α-gallium nitride, F–F complex (F_i–F_i), charge -1, spin 1/2, about Cs symmetry, nucleus: Ga with 4 N at 1.90 to 1.97 Å, 1.9 Å from the atom with the most spin, mean of 2 alike by PBEsol on HSE06 geometries (remark: the isotropic part lacks core polarization) → ⁶⁹Ga isotropic hyperfine coupling -78.9 MHz, axial hyperfine coupling constant b of ⁶⁹Ga (with A∥ = a + 2b) -1.45 MHz
β-gallium oxide (space group C2/m), C–F complex (CO–FO), charge 0, spin 1/2, on the O site with 3 Ga at a mean 1.91 Å and the O site with 3 Ga at a mean 1.87 Å, about C1 symmetry, nucleus: Ga with 1 C at 1.88 Å and 3 O at 1.92 to 1.99 Å, 1.88 Å from the atom with the most spin by PBEsol on HSE06 geometries (remark: this charge is never the stable one; the isotropic part lacks core polarization) → ⁶⁹Ga isotropic hyperfine coupling -225 MHz, axial hyperfine coupling constant b of ⁶⁹Ga (with A∥ = a + 2b) 7.22 MHz
InGaZnO4 (space group P2/m), interstitial F next to interstitial H, Ga and Zn ordered in rows, charge +1, spin 1/2, about C1 symmetry, nucleus: Ga with 5 O at 1.88 to 2.07 Å, 1.91 Å from the atom with the most spin by DD-PBE0 on HSE06 geometries (remark: a lower, rearranged state exists; the isotropic part lacks core polarization) → ⁶⁹Ga isotropic hyperfine coupling -99.3 MHz, axial hyperfine coupling constant b of ⁶⁹Ga (with A∥ = a + 2b) -2.71 MHz